Computed values

Compound; Method; Remark; E_form [eV/atom]
spinel Mg₂GeO₄; AM05; doubtful: it includes the strain energy of another functional's geometry; -2.31